First-principles data

crystal; system; theory; remark; formation energy (against Ru(s), CH4(g), H2O(g) and H2(g)) [eV]
Ru(chd)(CO)2 adsorbed on Ru/Si-terminated CsCl-type RuSi(110); chd: 1,3-cyclohexadiene; r2SCAN+rVV10//rev-vdW-DF2; the same calculation in rev-vdW-DF2 missed its lab check; 9.11